Computed values

A Si atom (bonded to 1 O at 1.64 Å and 2 Ge at 2.37 Å; 0.0 Å from the defect's centre; 0.4 Å into the Si0.75Ge0.25 from the Si0.75Ge0.25/SiO2 interface at the channel's lower face) at a Si dangling bond (backed by two Ge and one O) (charge 0; spin moment 1 μB; 0.4 Å into the Si0.75Ge0.25 from the Si0.75Ge0.25/SiO2 interface at the channel's lower face) in a stack of HfO2/SiO2 on s-Si0.75Ge0.25(001) (pseudomorphic to Si) was studied in DFT-HSE06 (remark: one small model of the interface; the alloy is an ordered stand-in), where its q_Si (IAO, ground state) equals 0.57 e. Within DFT-HSE06, a Si atom (bonded to 4 O at 1.61 to 1.64 Å; 6.1 Å into the amorphous SiO2 from the interface at the N face (000-1) of GaN) (the higher in binding energy of 2 such) in a stack of SiO2 on the polar planes of GaN (remark: one small model of the interface) is found to have a q_Si (IAO, ground state) of 1.83 e. An added Si atom (bonded to 4 O at 1.58 to 1.67 Å; 3.4 Å into the amorphous InGaZn4O7 from the interface) at Si on Zn's site with added H (charge +1; 2.6 Å into the amorphous InGaZn4O7 from the interface) in a stack of non-crystalline Al2O3 layer over a non-crystalline InGaZn4O7 underlayer was studied in DFT-HSE06 (remark: one small model of the interface; includes a wider rearrangement of the stack), where its q_Si (IAO, ground state) equals 1.62 e. Within DFT-HSE06, a Si atom (bonded to 4 O at 1.60 to 1.63 Å; 5.8 Å into the amorphous SiO2 from the interface) in a stack of SiO2 on (111) silicon (remark: one small model of the interface) is found to have a q_Si (IAO, ground state) of 1.85 e. Within DFT-HSE06, a Si atom (bonded to 3 C at 1.98 to 2.00 Å; 0.0 Å from the defect's centre; 0.5 Å into the 4H-SiC from the interface at the Si face (0001) of 4H-SiC) at a Si dangling bond (backed by three C) (charge -1; 0.5 Å into the 4H-SiC from the interface at the Si face (0001) of 4H-SiC) in a stack of SiO2 on the {0001} faces of 4H-SiC (structural model 2) (remark: one small model of the interface) is found to have a q_Si (IAO, ground state) of 0.30 e. A Si atom (bonded to 1 H at 1.48 Å and 3 Si at 2.31 to 2.34 Å; bonded to the added H; 5.4 Å into the Si from the interface) at a Si vacancy with added 2 H (charge -1; spin moment 1 μB; 4.3 Å into the Si from the interface) in a stack of Si3N4 on Si(001) was studied in DFT-HSE06 (remark: one small model of the interface), where its q_Si (IAO, ground state) equals 0.09 e. A Si atom (bonded to 3 O at 1.62 to 1.65 Å and 1 Si at 2.62 Å; 1.4 Å from the defect's centre; 3.3 Å into the amorphous SiO2 from the interface) at an O vacancy (charge 0; 3.0 Å into the amorphous SiO2 from the interface) in a stack of SiO2/strained-Si0.75Ge0.25(001) (in-plane lattice constant of Si) was studied in DFT-HSE06 (remark: one small model of the interface; the alloy is an ordered stand-in), where its q_Si (IAO, ground state) equals 1.41 e. A Si atom (bonded to 1 O at 1.61 Å and 2 Si at 2.29 to 2.30 Å; 0.0 Å from the defect's centre; 0.9 Å into the Si from the Si/SiO2 interface at the channel's lower face) at a Si dangling bond (backed by two Si and one O) (charge +1; 0.9 Å into the Si from the Si/SiO2 interface at the channel's lower face) in a stack of Al2O3 on Si(001) with an interfacial SiO2 layer was studied in DFT-HSE06 (remark: one small model of the interface), where its q_Si (IAO, ground state) equals 0.86 e.